Simulation summary

Pb2Th5O12 (C2/m) (no spin) was studied in r2SCAN+rVV10, where its crystallographic density Dx equals 9.40 g/cm^3 and its cohesive energy equals 7.33 eV per atom.
Within r²SCAN, orthorhombic K₂Se₂S (Cmc2₁) is found to have a net magnetization of 0.00 Bohr magnetons per atom.